When a surface Ti atom (bonded to 5 N, and to N of the adsorbate; 0.3 Å above the adsorbate-free surface's top heavy atom) beside the adsorbed product of the step SiH3* → SiH2* + H* (earlier: SiH3(NiPr2) dissociates at its bond to NiPr2) on bare TiN(100) (coverage 0.86 per nm²) is calculated with RPBE ΔSCF on r2SCAN+rVV10 geometries (remark: its lab check passed, but had no case like this; its calibration, in a metal, may not carry over; the product may have lower forms), the Ti 2p3/2 BE (vs. E_F, one-point calibration to experiment) is 455.24 eV. We ran r2SCAN ΔSCF on r2SCAN+rVV10 geometries on a Ti atom (bonded to 4 Cl, and to 2 O of the surface) of intact adsorbed TiCl4 on TiO2(101) (anatase, clean surface) (coverage 0.86 per nm²) (remark: its lab check passed, but had no case like this; its calibration, in a metal, may not carry over; less sure for a transition metal in a compound) and found that its Ti 2p3/2 binding energy (referenced to the vacuum level of the adsorbate-free surface, calibrated to one measured line) is 463.38 eV.